Simulation summary

Ca2Pt3ZnSi4 (P-4m2), neutral Si vacancy (site 3 of 3), 40-atom cell, from the pure elements | OFR2 (remark: doubtful: it includes the strain energy of another functional's geometry) | E_f: 1.66 eV
rutile ruthenia, C substitutional on O, 1 in 16 | DFT (r2SCAN) | lattice constant a: 4.548 Å | length of lattice vector c: 3.049 Å | average nearest-neighbor distance at the 3-coordinate dopant site: 1.893 Å | lattice volume change on a per-atom basis: 1.137 %
trigonal BiCo₂O₆ (11-20) (P-31m), 9.7 Å film | DFT (r2SCAN) | surface formation energy: 1.24 J m⁻²
tetragonal AlCu₂Ni (P4/mmm) | DFT (PBEsol) | elastic stiffness constant C33: 225.6 GPa | elastic stiffness constant C44: 100.1 GPa | ν_H: 0.328
tetragonal Nb₂Ti₅HfN₈ (I4/mmm) | hybrid DFT (HSE06) | electronic density of states near the Fermi level (within about 0.4 eV): 0.354 states/eV per atom | polycrystalline shear modulus in the Voigt-Reuss-Hill approximation: 202.4 GPa | polycrystalline Young's modulus (Hill): 499.8 GPa | elastic stiffness constant C11: 568.2 GPa | elastic stiffness constant C12: 238.0 GPa | elastic stiffness constant C13: 131.8 GPa
MnCo2Se6 (C2/m) | MS-B86bl | total magnetic moment per atom: 0.30 μB per atom
Nb2Ir2In (P4/mbm), (100) surface, 3.8 Å film | DFT (PBEsol) | electronic density of states near the Fermi level (within about 0.2 eV): 0.972 states/eV per atom
orthorhombic Zr₆C₂O (Pnnm) | SevenNet-l3i5 (machine-learned potential) | polycrystalline shear modulus in the Voigt-Reuss-Hill approximation: 51.09 GPa | polycrystalline Young's modulus (Hill): 136.1 GPa | ν_H: 0.332 | polycrystalline longitudinal elastic wave velocity v_l: 5.596 km/s | S-wave velocity of the polycrystalline material: 2.809 km/s | Debye temperature Θ_D from the average sound velocity: 366.7 K
filled skutterudite Os₄NdP₁₂, Ru substitutional on Os, 1 in 8 | r²SCAN+SOC | electronic density of states near the Fermi level (within about 0.4 eV): 0.400 states/eV per atom | total spin magnetic moment of the cell: 6.328 μB | maximum local spin moment: 2.806 μB | largest absolute orbital contribution to an atom's magnetic moment: 0.587 μB
Ag2Al6As3PTe4 (Fmm2) | DFT (r2SCAN) | formation enthalpy: -0.51 eV per atom
rhombohedral ordered InP₀.₈As₀.₂ (11-20) (R-3m), 3.9 Å film | hybrid DFT (HSE06) (remark: doubtful) | calculated energy band gap: 0.34 eV
triclinic Bi₂Rb₂O₅ (P1) | evGW0@r²SCAN (remark: doubtful: the cells may differ in a second way, such as a distortion that only some of them made, so their differences needn't come from the stated change) | calculated energy band gap: 4.00 eV
AlBiS2 (R-3m), (11-20) surface, 7.0 Å film | hybrid DFT (HSE06) | calculated min. direct gap: 0.728 eV
Sr2Zn3O5, (010) film, about 8 Å thick (on the ordered crystal's own axes) | DFT (r2SCAN) | E_vac − E_VBM: 4.52 eV
Cs2BiF6 (P-3m1), (10-10) surface, 11.2 Å film | DFT (r2SCAN) | average nearest-neighbor distance: 2.331 Å | film thickness (nucleus to nucleus): 9.074 Å | shortest interatomic contact: 2.109 Å
Mg3BN3 (P4/mmm) | DD-RSH-CAM | calculated largest spacing between adjacent energy levels near the Fermi level: 1.800 eV | calculated HOMO-LUMO energy gap ΔE_HL: 1.800 eV
alpha-PbO2-type calcium dichloride, Na substitutional on Ca, 1 in 8 | DFT (r2SCAN) | total spin magnetic moment of the cell: 1 μB | maximum local spin moment: 0.128 μB
tetragonal Sn₂RbBr₅ (I4/mcm) | DFT (PBEsol) | atomic volume: 31.2 Å³/atom
rhombohedral Zn₂CdS₂Se (R3m), neutral Zn vacancy (next to 3 S and 1 Se), 24-atom cell, from the pure elements | DFT (PBEsol) | E_f: 3.32 eV
monoclinic NbMgCaN₃ (C2) | optB88-vdW | atomic volume: 14.2 Å³/atom
L12 Pd₃Fe, Mn substitutional on Fe, 1 in 8 | DFT (r2SCAN) | electronic density of states near the Fermi level (within about 0.4 eV): 0.693 states/eV per atom | spin polarization P close to the Fermi level: -38.97 % | total spin magnetic moment of the cell: 35.09 μB | maximum local spin moment: 4.059 μB
orthorhombic Ni₂YLaGe₄ (110) (Amm2), 5.9 Å film | r²SCAN+rVV10 | work function φ: 3.96 eV
tetragonal ordered CdS₀.₅Te₀.₅ (I-42d), neutral Cd self-interstitial, 40-atom cell, from the pure elements | r²SCAN+D3(BJ)+SOC (remark: doubtful: it includes the strain energy of another functional's geometry) | E_f: 2.10 eV
chalcopyrite SnMgSb₂ (110), 6.9 Å film | DFT (r2SCAN) | E_vac − E_VBM: 5.01 eV
InAl3P2Sb2 (R3m) | PET-MAD-S 1.6 (machine-learned potential) (remark: without LO-TO splitting) | highest Γ-point phonon frequency: 429 cm⁻¹
orthorhombic RhSc₃ (Pnma), Lu substitutional on Sc (12-fold site), 1 in 24 | DFT (PBEsol) | substitution energy E_sub: 0.10 eV
orthorhombic TiPSe (Immm) | DFT (PBEsol) | compression modulus: 125 GPa
W2Mo8Cr (C2/m), (001) surface, 13.4 Å film | DFT (r2SCAN) | electronic density of states near the Fermi level (within about 0.2 eV): 0.745 states/eV per atom
Pt3Pd (P63/mmc), (0001) surface, 4.6 Å film | DFT (r2SCAN) | surface formation energy: 1.46 J m⁻²
monoclinic CdMg₂Te₃ (Cc), P substitutional on Te (site 1 of 3), 1 in 18 | mBEEF (remark: doubtful: it includes the strain energy of another functional's geometry) | substitution energy E_sub: 2.23 eV
orthorhombic CuCsSe (100) (Cmcm), 10.9 Å film | HISS+SOC | E_vac − E_VBM: 3.32 eV
tetragonal Pt₂LaMg₂ (P4/mmm) | HSE12s | electronic density of states near the Fermi level (within about 0.4 eV): 0.434 states/eV per atom